At the PET-OMat-S (machine-learned potential) level, NdNi4Ag (space group F-43m, no. 216) shows a formation energy per atom of -0.22 eV per atom.
According to PBEsol, intermetallic LiZn$_3$ (space group P6$_3$/mmc) has a formation energy per atom of -0.16 eV per atom.